Computed values

| formula | system | method | remark | result |
|---|---|---|---|---|
| (21-31) twin in hcp Ru doped with O at the boundary | one solute atom per 0.93 nm² | r²SCAN | only its sign was checked against measurements; the host has moments that may be an artifact | solute-induced change in the work of separation per solute atom in the Rice-Wang model, lowest-energy site on either fracture surface (negative = embrittling) -2.35 eV; change in work of separation per unit area (solute at its most stable site on either fracture surface) -0.40 J m-2 |
| Cl_Ti at the (113) twin boundary in C54 TiSi2 | one solute atom per 0.72 nm², with a the shortest axis and c the longest | RPBE | not checked against measurements; a lower, rearranged form isn't counted; the fracture surfaces are metastable | solute-induced change in the work of separation per solute atom in the Rice-Wang model, lowest-energy site on either fracture surface (negative = embrittling) -3.97 eV |
| Mn segregated to the coincidence interface between Cu(111) and Ti(0001) | one solute atom per 0.66 nm², matched at 4:3 surface cells, rotated by 30°, Ti strained by -0.6% and -0.6% | GGA-PBEsol | the same calculation in r2SCAN missed its lab check; an idealized interface, with no sites tried inside the Ti; the conductor would break within itself first | change in ideal work of separation per segregant atom, Rice-Wang thermodynamic model, segregant on the Cu fracture surface (negative if embrittling) 0.16 eV |
| Al at the Σ13 (510)[001] symmetric tilt grain boundary in bcc Mo | one solute atom per 0.76 nm² | RPBE | only its sign in r2SCAN was checked against measurements | Rice-Wang ΔW_sep per solute, no solute migration to a better surface site after cleavage (< 0 embrittling) -0.82 eV |
| F-doped Rh Σ5 (210)[001] symmetric tilt grain boundary (fcc) | one solute atom per 0.81 nm² | r²SCAN | only its sign was checked against measurements; the host has moments that may be an artifact | Rice-Wang ΔW_sep per solute, no solute migration to a better surface site after cleavage (< 0 embrittling) -2.78 eV; segregation-induced change in ideal work of fracture per unit area, solute staying at its as-cleaved site -0.55 J m-2 |
| P_Mo substitutional defect at the (112) symmetric [1-10]-tilt grain boundary in C11b MoSi2 | one solute atom per 0.82 nm² | GGA-PBEsol | not checked against measurements | solute-induced change in the work of separation per solute atom in the Rice-Wang model, lowest-energy site on either fracture surface (negative = embrittling) -2.03 eV |
| O segregated to the coincidence interface between Ru(0001) and N-terminated TaN(0001) in the WC structure | one solute atom per 1.01 nm², matched at 16:13 surface cells, rotated by 13.9°, TaN strained by 2.2% and 2.2% | RPBE | the same calculation in r2SCAN missed its lab check; an idealized interface, with no sites tried inside the TaN; the fracture surfaces are metastable | Rice-Wang change in work of separation per solute atom, solute on the TaN fracture surface (negative if embrittling) -2.97 eV |
| P occupying an Al site at the coincidence-site-lattice Σ3 (112)[1-10] symmetric tilt boundary in L1_2 Al3Sc | one solute atom per 1.64 nm² | r²SCAN | not checked against measurements; the host has moments that may be an artifact; the cut leaves faces that lie above the crystal's plain ones | solute-induced change in the work of separation per solute atom in the Rice-Wang model, lowest-energy site on either fracture surface (negative = embrittling) -0.64 eV; change in work of separation per unit area (solute at its most stable site on either fracture surface) -0.06 J m-2; surface segregation energy from a substitutional site in bulk Al3Sc, solute at its most stable site on either fracture surface (negative if bound) -1.87 eV |
| Ag at the Σ3 (112)[1-10] symmetric tilt grain boundary in fcc Cu | one solute atom per 0.63 nm² | RPBE | only its sign in r2SCAN was checked against measurements | Rice-Wang ΔW_sep per solute, no solute migration to a better surface site after cleavage (< 0 embrittling) -0.15 eV |
| aluminum at the coincidence interface joining Cu(111) to a graphene bilayer | one solute atom per 0.66 nm², matched at 12:13 surface cells, rotated by 16.1°, graphene strained by -1.5% and -1.5% | rev-vdW-DF2 | the same calculation in r2SCAN missed its lab check; an idealized interface, with no sites tried inside the graphene | change in ideal work of separation per segregant atom, Rice-Wang thermodynamic model, segregant on the Cu fracture surface (negative if embrittling) -0.05 eV |
| Cl at the coincidence interface of Cu(111) with C-terminated 3C-SiC(-1-1-1) | one solute atom per 0.72 nm², matched at 13:9 surface cells, rotated by 13.9°, SiC strained by -1.4% and -1.4% | RPBE | the same calculation in r2SCAN missed its lab check; an idealized interface, with no sites tried inside the SiC; includes a transfer of charge that parted faces wouldn't have | Rice-Wang change in work of separation per solute atom, solute on the SiC fracture surface (negative if embrittling) -2.76 eV |
| interfacial W in the Rh(111)/Si3N4(0001) coincidence interface (beta polymorph of Si3N4) | one solute atom per 1.56 nm², matched at 25:3 surface cells, rotated by 30°, Si3N4 strained by 2% and 2% | r²SCAN | this method missed its lab check; an idealized interface, with no sites tried inside the Si3N4; the host has moments that may be an artifact; may not be fully relaxed | change in ideal work of separation per segregant atom, Rice-Wang thermodynamic model, segregant on the Rh fracture surface (negative if embrittling) -0.18 eV; change in work of separation per unit area (solute on the Rh fracture surface) -0.02 J m-2 |
| Cl-for-Sc substitution at the CSL interface of Al3Sc(111) and Ti-terminated TiN(111) | one solute atom per 0.87 nm², matched at 1:4 surface cells, rotated by 0°, TiN strained by -3.4% and -3.4% | r²SCAN | this method missed its lab check; an idealized interface, with no sites tried inside the TiN; the conductor would break within itself first | Rice-Wang change in work of separation per solute atom, solute on the Al3Sc fracture surface (negative if embrittling) -1.20 eV; solute-induced change in the work of separation per unit area, with the solute left on the Al3Sc fracture surface -0.22 J m-2 |
| Ni at the Σ5 (310)[001] symmetric tilt grain boundary in fcc Ag | one solute atom per 1.07 nm² | GGA-PBEsol | only its sign in r2SCAN was checked against measurements | solute-induced change in the work of separation per solute atom in the Rice-Wang model, lowest-energy site on either fracture surface (negative = embrittling) 0.25 eV |
| interstitial N at the Σ7 (321)[-111] symmetric tilt grain boundary in CsCl-type NiAl | one solute atom per 0.92 nm² | r²SCAN | not checked against measurements | solute-induced change in the work of separation per solute atom in the Rice-Wang model, lowest-energy site on either fracture surface (negative = embrittling) -0.61 eV; change in work of separation per unit area (solute at its most stable site on either fracture surface) -0.11 J m-2; FS segregation energy of the solute from an interstitial site in bulk NiAl, minimum-energy site on either fracture surface (negative = bound) -1.76 eV |
| Bi at the coincidence interface of Cu(111) with bcc Ta(110) | one solute atom per 0.78 nm², matched at 14:10 surface cells, rotated by 10.2°, Ta strained by 3.1% and -2.7% | GGA-PBEsol | the same calculation in r2SCAN missed its lab check; an idealized interface, with no sites tried inside the Ta; the conductor would break within itself first | change in ideal work of separation per segregant atom, Rice-Wang thermodynamic model, segregant on the Ta fracture surface (negative if embrittling) -2.58 eV |
| Ti_Si substitutional defect at the (114) symmetric [1-10]-tilt grain boundary in C11b WSi2 | one solute atom per 0.82 nm² | GGA-PBEsol | not checked against measurements | solute-induced change in the work of separation per solute atom in the Rice-Wang model, lowest-energy site on either fracture surface (negative = embrittling) -0.27 eV |
| N at the coincidence interface of Rh(111) with N-terminated WC-type TaN(0001) | one solute atom per 1.00 nm², matched at 16:13 surface cells, rotated by 13.9°, TaN strained by 1.5% and 1.5% | GGA-PBEsol | the same calculation in r2SCAN missed its lab check; an idealized interface, with no sites tried inside the TaN; the fracture surfaces are metastable | change in ideal work of separation per segregant atom, Rice-Wang thermodynamic model, segregant on the Rh fracture surface (negative if embrittling) -2.23 eV |
| Σ5 (310)[001] symmetric tilt coincidence-site-lattice boundary in CsCl-type RuAl with Ta occupying the Ru site | one solute atom per 0.84 nm² | RPBE | not checked against measurements | solute-induced change in the work of separation per solute atom in the Rice-Wang model, lowest-energy site on either fracture surface (negative = embrittling) -0.33 eV |
| tetragonal WSi2(110)/TiN(111) CSL heterointerface (N-terminated TiN) with interstitial F | one solute atom per 0.71 nm², matched at 4:9 surface cells, rotated by 0.2°, TiN strained by 1.2% and 0.4% | RPBE | the same calculation in r2SCAN missed its lab check; an idealized interface, with no sites tried inside the TiN | Rice-Wang change in work of separation per solute atom, solute on the TiN fracture surface (negative if embrittling) -1.25 eV |
| S at the Rh(111)/TiN(111) coincidence interface with N-terminated TiN | one solute atom per 1.00 nm², matched at 16:13 surface cells, rotated by 13.9°, TiN strained by -0.4% and -0.4% | GGA-PBEsol | the same calculation in r2SCAN missed its lab check; an idealized interface, with no sites tried inside the TiN | change in ideal work of separation per segregant atom, Rice-Wang thermodynamic model, segregant on the Rh fracture surface (negative if embrittling) -2.51 eV |
| carbon at the Σ3 (112)[1-10] symmetric tilt grain boundary in fcc iridium | one solute atom per 0.72 nm² | GGA-PBEsol | only its sign in r2SCAN was checked against measurements | solute-induced change in the work of separation per solute atom in the Rice-Wang model, lowest-energy site on either fracture surface (negative = embrittling) -1.26 eV |
| interstitial O at the Σ3 (111)[1-10] symmetric tilt grain boundary in CsCl-type RhAl | one solute atom per 0.61 nm² | RPBE | not checked against measurements; the fracture surfaces are metastable | Rice-Wang ΔW_sep per solute, no solute migration to a better surface site after cleavage (< 0 embrittling) -1.69 eV |
| P occupying Al sites at the coincidence-lattice interface of NiAl(110) against Ta-terminated TaN(0001) (WC structure) | one solute atom per 1.51 nm², matched at 13:20 surface cells, rotated by 16.1°, TaN strained by 1.5% and -0.6% | r²SCAN | this method missed its lab check; an idealized interface, with no sites tried inside the TaN; the host has moments that may be an artifact; the conductor would break within itself first | Rice-Wang change in work of separation per solute atom, solute on the TaN fracture surface (negative if embrittling) 0.45 eV; solute-induced change in the work of separation per unit area, with the solute left on the TaN fracture surface 0.05 J m-2 |